{"formula": "(110) tetragonal BiSr2 surface", "sg": "No. 139", "xc": "DFT (r2SCAN)", "specific surface energy [J/m²]": 0.60}
{"formula": "Pb15NbTe24", "sg": "P1", "xc": "r2SCAN+rVV10", "maximum atomic magnetic moment μ_max [μB]": 1.71, "saturation magnetic polarisation J_s [T]": 0.00, "E(lowest non-FM order) − E(FM) [meV per magnetic atom]": -3}
{"formula": "orthorhombic CoSnY", "sg": "No. 62", "case": "NSP calculation", "xc": "r2SCAN+rVV10", "atomic volume [Å3/atom]": 19.8}
{"formula": "PbCd11(CN2)12", "sg": "C2/m", "xc": "B3LYP", "enthalpy of formation [eV/atom]": 0.10}
{"formula": "orthorhombic CoGeSc", "sg": "No. 62", "case": "NSP calculation", "xc": "DFT (r2SCAN)", "enthalpy of formation [eV/atom]": -0.67}
{"formula": "(010) cementite-type PPd3 surface", "xc": "DFT (r2SCAN)", "specific surface energy [J/m²]": 1.33}
{"formula": "orthorhombic AuInSe2", "sg": "No. 72", "xc": "hybrid DFT (HSE06)", "calculated band-gap energy [eV]": 2.10}
{"formula": "monoclinic GdO4Ta", "sg": "No. 13", "xc": "r2SCAN (on a learned potential's structures, which DFT didn't relax again where its forces were small, with any size correction from that potential's own relaxations)", "remark": "here with no correction for the supercell's size", "diffusion barrier of oxygen vacancies along the easiest route [eV]": 0.93}
{"formula": "triclinic Cu16FeMg7O32", "sg": "No. 1", "xc": "hybrid DFT (HSE06)", "remark": "the magnetic order is undecided", "maximum atomic magnetic moment μ_max [μB]": 3.75, "saturation magnetic polarisation J_s [T]": 0.07}
{"formula": "BiMoO4", "sg": "P21/c", "xc": "r2SCAN+rVV10", "maximum atomic magnetic moment μ_max [μB]": 0.43, "saturation magnetic polarisation J_s [T]": 0.14, "E(lowest non-FM order) − E(FM) [meV per magnetic atom]": 3}
{"formula": "monoclinic Hg3Se4Tl2", "sg": "No. 15", "xc": "r2SCAN+rVV10, with faces that a learned potential relaxed and DFT didn't", "5 nm particle formation energy from slabs optimized with a machine learning potential rather than DFT [eV/atom]": -0.257}
{"formula": "(001) tetragonal O4ThTi surface", "sg": "No. 88", "xc": "r2SCAN+rVV10", "specific surface energy [J/m²]": 1.27}